Computed values

Q: What does LAK on r2SCAN geometries give for a Zn atom (neighbours O at 1.94, 2.04 and 2.06 Å; nearest metal Ga at 2.76 Å; 1.94 Å from the defect) at an O vacancy (charge +1; the missing O was bonded to 1 Ga and 2 Zn; nearest metals Ga at 1.6 Å, Zn at 1.9 Å, Ga at 3.0 Å, Zn at 3.2 Å and Ga at 3.7 Å) in low-density amorphous InGaZnO₄ (5.53 g/cm³) (remark: not checked against measurements; a learned potential made the glass; the isotropic part lacks core polarization; this form is never the stable one in HSE06)?
A: The a_iso(⁶⁷Zn) is 321 MHz, the ⁶⁷Zn hyperfine principal value (smallest in magnitude) is 310 MHz, the principal value of A(⁶⁷Zn) with the second-largest magnitude is 311 MHz and the largest-magnitude principal component of the zinc-67 hyperfine interaction is 342 MHz.